| formula | symmetry | functional | result | measured |
|---|---|---|---|---|
| AgHgSbSe<sub>2</sub>S | No. 36 | r2SCAN+rVV10 | mass density 6.72 g/cm^3; crystal binding energy relative to isolated atoms 2.69 eV per atom | - |
| YPdGe | No. 44 | r²SCAN | mass density 7.63 g/cm^3; energy relative to competing phases -51 meV atom⁻¹; crystal binding energy relative to isolated atoms 5.08 eV per atom; D(E<sub>F</sub>) 0.36 per eV per atom | - |
| cubic perovskite PbGeO<sub>3</sub> | - | r²SCAN | mass density 9.61 g/cm^3; energy relative to competing phases 177 meV atom⁻¹; crystal binding energy relative to isolated atoms 4.51 eV per atom | PbGeO3 (phase not stated): density = 6.54 g/cm³ (single crystal) |
| Ir4Cu2B3 | Amm2 | GGA-PBE | mass density 14.90 g/cm^3; energy relative to competing phases -12 meV atom⁻¹; crystal binding energy relative to isolated atoms 6.31 eV per atom; D(E<sub>F</sub>) 0.31 per eV per atom | - |